First-principles data

ordered SnS1.5Se0.5, free-standing 2D crystal; DFT (PBE) (remark: doubtful); CBM depth below vacuum 5.20 eV
MoSe2, sheet, on the lattice of MoS2; rSCAN; CBM depth below vacuum 3.87 eV
indium(I) chloride, free-standing 2D crystal; TPSS; CBM depth below vacuum 2.36 eV
CrPSe4, free-standing 2D crystal, biaxial strain ε_∥ = +1.5%; hybrid DFT (HSE06); CBM depth below vacuum 4.88 eV
ordered AlSe0.5S0.5, free-standing 2D crystal, cell parameters taken from Ga2SeS; hybrid DFT (HSE06); CBM depth below vacuum 3.76 eV
WSeTe, free-standing 2D crystal, uniaxially strained in-plane by +1%, normal to a shortest lattice vector; hybrid DFT (HSE06); CBM depth below vacuum 3.23 eV
Ga4TeSSe2, sheet; PBE+D3(BJ) (remark: doubtful); CBM depth below vacuum 3.83 eV
WTe2, sheet; hybrid DFT (HSE06); CBM depth below vacuum 3.31 eV